First-principles data

DFT-PBEsol run on Si(110) covered with hydrogen except at the reacting site, band of the Si-H stretch of SiH3 bonded to Si (one mode per cell) at the reacting site before the step SiH3* → SiH* + H2(g) (at two bonded surface atoms (Si-SiH3 and Si-H)), 1.3 nm² cell (remark: not checked against measurements) finished: infrared intensity (per cell, field normal to the surface) = 0.0 km/mol
DFT-PBEsol run on amorphous SiO₂ surface with 4.1 OH groups per nm², band of the antisymmetric C-H stretch of CH2 bonded to C and N (2 modes per cell) at the reacting site before the step O-H* + O-Hf(NEtMe)3* → (O)2Hf(NEtMe)2* + HNEtMe (earlier: Hf(NEtMe)4 binds at O-H and loses NEtMe as HNEtMe), 1.5 nm² cell (remark: not checked against measurements; one small patch, and a learned potential made the glass; rough, from few k-points) finished: infrared intensity (per cell, summed over both in-plane directions) = 31 km/mol